- amorphous In-Zn-O with In:Zn = 5:1, In atom (bonded to 6 O; 2.73 Å from the defect) at interstitial H (charge +1; as a hydroxyl; nearest metals Zn at 2.5 Å, In at 2.6 Å, In at 2.7 Å, In at 2.9 Å and In at 3.1 Å): LAK on r²SCAN geometries (remark: such values missed their lab check, which had only other elements; a learned potential made the glass) C_Q (e²qQ/h) of ¹¹⁵In 351 MHz
- amorphous In-Zn oxide (In:Zn = 2:1), In atom (neighbours O at 2.03, 2.12, 2.18, 2.24 and 2.26 Å; nearest metal In at 3.08 Å; 3.99 Å from the defect) at an O vacancy (charge +2; the missing O was bonded to 3 In and 1 Zn; nearest metals Zn at 2.1 Å, In at 2.4 Å, In at 2.5 Å, In at 3.0 Å and Zn at 3.7 Å): r²SCAN (remark: such values missed their lab check, which had only other elements; a learned potential made the glass; includes a lasting rearrangement of the glass) C_Q (e²qQ/h) of ¹¹⁵In 351 MHz, η (EFG) 0.44
- a-In2O3, In atom (bonded to 5 O; to 6 O without the defect; 2.46 Å from the defect) at an O vacancy (charge 0; the missing O was bonded to 4 In; nearest metals In at 2.0 Å, In at 2.2 Å, In at 2.5 Å, In at 2.5 Å and In at 3.4 Å): r²SCAN (remark: such values missed their lab check, which had only other elements; a learned potential made the glass; it may ionize in a larger cell) C_Q (e²qQ/h) of ¹¹⁵In 206 MHz, η (EFG) 0.60
- a-InGaZnO (In:Ga:Zn = 1:1:2), In atom (bonded to 6 O; 3.93 Å from the defect) at an O vacancy (charge 0; the missing O was bonded to 1 Ga and 2 Zn; nearest metals Zn at 1.6 Å, Ga at 1.6 Å, Zn at 2.1 Å, Zn at 3.3 Å and Ga at 3.3 Å): r²SCAN (remark: such values missed their lab check, which had only other elements; a learned potential made the glass; includes a lasting rearrangement of the glass; the sign means little, as η is near 1) C_Q (e²qQ/h) of ¹¹⁵In 142 MHz, η (EFG) 0.95
- a-InGaZnO (In:Ga:Zn = 3:1:1), In atom (bonded to 6 O at 2.08 to 2.31 Å), non-defective cell, melt-quench realization 8: LAK on r²SCAN geometries (remark: such values missed their lab check, which had only other elements; a learned potential made the glass) C_Q (e²qQ/h) of ¹¹⁵In -195 MHz
- amorphous In-Ga oxide (In:Ga = 2:1), In atom (bonded to 5 O; 3.27 Å from the defect) at an O vacancy holding two H (charge 0; as two H on metals; the missing O was bonded to 1 In and 2 Ga; nearest metals Ga at 2.0 Å, Ga at 2.1 Å, In at 2.4 Å, In at 2.9 Å and Ga at 3.6 Å): LAK on r²SCAN geometries (remark: such values missed their lab check, which had only other elements; a learned potential made the glass) C_Q (e²qQ/h) of ¹¹⁵In 203 MHz
- a-InGaZnO (In:Ga:Zn = 2:1:1), In atom (bonded to 6 O; 3.78 Å from the defect) at an O vacancy with one H 2.6 Å away (charge -1; as H on metal; the missing O was bonded to 3 In; the metals nearest to the vacant site are In at 1.7 Å, In at 1.8 Å, In at 2.3 Å, In at 3.1 Å and Ga at 3.4 Å): LAK on r²SCAN geometries (remark: such values missed their lab check, which had only other elements; a learned potential made the glass; it may ionize in a larger cell; metals trap two of the electrons, and in HSE06 such forms are almost never as stable as charge +1) C_Q (e²qQ/h) of ¹¹⁵In 108 MHz
- a-InGaZnO (In:Ga:Zn = 4:2:3), In atom (bonded to 5 O; to 6 O without the defect; 2.67 Å from the defect) at an O vacancy (charge +2; the missing O was bonded to 2 In, 1 Ga and 1 Zn; nearest metals In at 2.1 Å, Zn at 2.3 Å, Ga at 2.5 Å, In at 2.7 Å and In at 3.4 Å): r²SCAN (remark: such values missed their lab check, which had only other elements; a learned potential made the glass) C_Q (e²qQ/h) of ¹¹⁵In 306 MHz, η (EFG) 0.26
- amorphous In-Ga-Zn oxide (In:Ga:Zn = 2:3:1), In atom (bonded to 5 O at 2.05 to 2.25 Å), defect-free, quenched sample 5: r²SCAN with semicore states (remark: such values missed their lab check, which had only other elements; a learned potential made the glass; the sign means little, as η is near 1) C_Q (e²qQ/h) of ¹¹⁵In 208 MHz
- amorphous In-Ga-Zn oxide (In:Ga:Zn = 2:1:3), In atom (bonded to 6 O at 2.10 to 2.44 Å), defect-free, quenched sample 7: r²SCAN with semicore states (remark: such values missed their lab check, which had only other elements; a learned potential made the glass) C_Q (e²qQ/h) of ¹¹⁵In 194 MHz
- amorphous In-Zn oxide (In:Zn = 1:1), In atom (bonded to 5 O; 3.80 Å from the defect) at an O vacancy with one H 3.4 Å away (charge -1; as H on metal; the missing O was bonded to 3 In and 1 Zn; the metals nearest to the vacant site are Zn at 1.6 Å, In at 1.9 Å, In at 1.9 Å, In at 2.8 Å and In at 3.4 Å): r²SCAN (remark: such values missed their lab check, which had only other elements; a learned potential made the glass; it may ionize in a larger cell; metals trap two of the electrons, and in HSE06 such forms are almost never as stable as charge +1) C_Q (e²qQ/h) of ¹¹⁵In -193 MHz, η (EFG) 0.47
- a-InGaZnO (In:Ga:Zn = 2:1:2), In atom (bonded to 5 O at 2.12 to 2.25 Å), non-defective cell, melt-quench realization 5: LAK on r²SCAN geometries (remark: such values missed their lab check, which had only other elements; a learned potential made the glass) C_Q (e²qQ/h) of ¹¹⁵In -137 MHz
- a-InGaZnO (In:Ga:Zn = 1:2:1), In atom (bonded to 5 O; 2.63 Å from the defect) at interstitial H (charge +1; as a hydroxyl; nearest metals In at 2.6 Å, Zn at 2.7 Å, In at 2.8 Å, Zn at 2.9 Å and In at 3.0 Å): LAK on r²SCAN geometries (remark: such values missed their lab check, which had only other elements; a learned potential made the glass; the sign means little, as η is near 1) C_Q (e²qQ/h) of ¹¹⁵In 217 MHz
- a-InGaZnO (In:Ga:Zn = 5:1:3), In atom (bonded to 6 O; 3.25 Å from the defect) at an O vacancy (charge +2; the missing O was bonded to 2 In and 2 Zn; nearest metals In at 2.1 Å, Zn at 2.4 Å, In at 2.6 Å, Zn at 2.8 Å and Zn at 2.8 Å): r²SCAN (remark: such values missed their lab check, which had only other elements; a learned potential made the glass; includes a lasting rearrangement of the glass) C_Q (e²qQ/h) of ¹¹⁵In -173 MHz, η (EFG) 0.80
- a-InGaZnO (In:Ga:Zn = 4:1:1), In atom (bonded to 6 O; 3.72 Å from the defect) at interstitial H (charge -1; as H on metal; nearest metals Ga at 1.6 Å, In at 2.8 Å, In at 3.1 Å, In at 3.3 Å and Ga at 3.3 Å): r²SCAN (remark: such values missed their lab check, which had only other elements; a learned potential made the glass; usually not the lowest form at this charge) C_Q (e²qQ/h) of ¹¹⁵In -216 MHz, η (EFG) 0.67
- a-InGaZnO4, In atom (bonded to 5 O; to 6 O without the defect; 2.55 Å from the defect) at an O vacancy with one H 2.4 Å away (charge -1; as H on metal; the missing O was bonded to 3 In and 1 Ga; the metals nearest to the vacant site are Ga at 1.4 Å, In at 1.9 Å, In at 2.1 Å, In at 2.5 Å and Ga at 3.4 Å): r²SCAN (remark: such values missed their lab check, which had only other elements; a learned potential made the glass; it may ionize in a larger cell; metals trap two of the electrons, and in HSE06 such forms are almost never as stable as charge +1; the sign means little, as η is near 1) C_Q (e²qQ/h) of ¹¹⁵In 156 MHz, η (EFG) 0.92
- a-InGaZnO (In:Ga:Zn = 10:1:1), In atom (bonded to 6 O; 3.12 Å from the defect) at interstitial H (charge +1; as a hydroxyl; nearest metals In at 2.5 Å, In at 2.6 Å, In at 2.6 Å, In at 2.8 Å and In at 3.1 Å): r²SCAN (remark: such values missed their lab check, which had only other elements; a learned potential made the glass; includes a lasting rearrangement of the glass; the sign means little, as η is near 1) C_Q (e²qQ/h) of ¹¹⁵In -166 MHz, η (EFG) 0.93
- a-InGaZnO (In:Ga:Zn = 5:1:6), In atom (bonded to 5 O; 3.92 Å from the defect) at interstitial H (charge +1; as a hydroxyl; nearest metals Zn at 2.4 Å, Zn at 2.4 Å, In at 2.6 Å, Ga at 2.7 Å and In at 2.9 Å): r²SCAN (remark: such values missed their lab check, which had only other elements; a learned potential made the glass) C_Q (e²qQ/h) of ¹¹⁵In -161 MHz, η (EFG) 0.70
- a-InGaZnO (In:Ga:Zn = 3:2:1), In atom (bonded to 4 O; 3.92 Å from the defect) at an O vacancy (charge +2; the missing O was bonded to 1 In, 2 Ga and 1 Zn; nearest metals Zn at 2.4 Å, Ga at 2.5 Å, In at 2.8 Å, Ga at 2.9 Å and Ga at 3.5 Å): LAK on r²SCAN geometries (remark: such values missed their lab check, which had only other elements; a learned potential made the glass; the sign means little, as η is near 1) C_Q (e²qQ/h) of ¹¹⁵In 271 MHz
- amorphous In-Ga-O with In:Ga = 3:1, In atom (with a share of the trapped electrons; neighbours O at 2.13, 2.17, 2.18 and 2.25 Å; nearest metal In at 3.07 Å; 1.74 Å from the defect) at an O vacancy (charge 0; the missing O was bonded to 4 In; nearest metals In at 1.7 Å, In at 2.2 Å, In at 2.4 Å, In at 2.8 Å and In at 3.3 Å): HSE06 on r²SCAN geometries (remark: such values missed their lab check, which had only other elements; a learned potential made the glass; it may ionize in a larger cell; the sign means little, as η is near 1) C_Q (e²qQ/h) of ¹¹⁵In 204 MHz, η (EFG) 0.87
- amorphous In-Ga oxide (In:Ga = 1:1), In atom (bonded to 5 O; to 6 O without the defect; 2.27 Å from the defect) at an O vacancy (charge +2; the missing O was bonded to 2 In and 1 Ga; nearest metals In at 1.9 Å, In at 2.3 Å, Ga at 2.6 Å, Ga at 3.1 Å and In at 3.2 Å): HSE06 on r²SCAN geometries (remark: such values missed their lab check, which had only other elements; a learned potential made the glass) C_Q (e²qQ/h) of ¹¹⁵In -307 MHz
- amorphous In-Ga-O with In:Ga = 1:2, In atom (bonded to 6 O; 3.91 Å from the defect) at an O vacancy holding two H (charge +2; as one H on metal and a hydroxyl; the missing O was bonded to 2 In and 1 Ga; nearest metals Ga at 1.9 Å, In at 2.7 Å, Ga at 3.0 Å, Ga at 3.2 Å and In at 3.4 Å): HSE06 on r²SCAN geometries (remark: such values missed their lab check, which had only other elements; a learned potential made the glass) C_Q (e²qQ/h) of ¹¹⁵In -201 MHz
- amorphous In-Zn-O with In:Zn = 1:2, In atom (bonded to 5 O and 1 H; to 6 O without the defect; 2.06 Å from the defect) at an O vacancy holding one H (charge -1; as H on metal; the missing O was bonded to 2 In and 2 Zn; nearest metals Zn at 1.9 Å, In at 2.1 Å, Zn at 2.4 Å, In at 2.5 Å and Zn at 2.9 Å): r²SCAN (remark: such values missed their lab check, which had only other elements; a learned potential made the glass; it may ionize in a larger cell; metals trap two of the electrons, and in HSE06 such forms are almost never as stable as charge +1; includes a lasting rearrangement of the glass; the sign means little, as η is near 1) C_Q (e²qQ/h) of ¹¹⁵In 152 MHz, η (EFG) 0.90
- amorphous In-Zn-O with In:Zn = 1:5, In atom (bonded to 5 O; 3.60 Å from the defect) at an O vacancy holding one H (charge +1; as H on metal; the missing O was bonded to 4 Zn; nearest metals Zn at 1.9 Å, Zn at 2.0 Å, Zn at 2.1 Å, Zn at 2.1 Å and Zn at 3.5 Å): LAK on r²SCAN geometries (remark: such values missed their lab check, which had only other elements; a learned potential made the glass) C_Q (e²qQ/h) of ¹¹⁵In -153 MHz